{"formula": "(1 1 0)-oriented Mo5Ta4 surface", "sg": "I4/mmm", "case": "6.8 Å thick film", "xc": "MS0", "remark": "doubtful: it includes the strain energy of another functional's geometry", "surface energy σ [J/m²]": 2.95}
{"formula": "(1 0 0)-oriented Ga2LaPd2 surface", "sg": "P4/nmm", "case": "8.8 Å thick film", "xc": "PBEsol", "surface energy σ [J/m²]": 1.22}
{"formula": "(1 0 0)-oriented AlCuLaSi2 surface", "sg": "I-4m2", "case": "4.1 Å thick film", "xc": "r2SCAN", "surface energy σ [J/m²]": 1.20}
{"formula": "SrYZn2Ga2", "sg": "P-3m1", "case": "(11-20) surface, 4.4 Å film", "xc": "PBEsol", "surface energy σ [J/m²]": 1.18}